Calculated properties

Crystal; Symmetry; Theory; Result
Ba3Cr2NbO9; #164; r2SCAN+U; "orbital-resolved DOS at E_F for Ba 5d (eV⁻¹ per Ba atom) 0.015; orbital-resolved DOS at E_F for Cr 3d (eV⁻¹ per Cr atom) 0.39; orbital-resolved DOS at E_F for Nb 4d (eV⁻¹ per Nb atom) 0.005; orbital-resolved DOS at E_F for O 2p (eV⁻¹ per O atom) 0.072"
Sr4Pt4Si; P42/n; DFT-r2SCAN; average volume per atom 26 A^3/atom
Ca2LaSb2; #164; r2SCAN+rVV10; Sb 5p-band center vs. E_F (occupied states) -2.69 eV
Hf2Ir; #227; DFT-r2SCAN; "modulus of elasticity in shear 52.9 GPa; E 143 GPa; Poisson's ratio 0.36; ρ 15.5 g cm⁻³; K 167 GPa; elastic anisotropy index Aᵁ 0.05"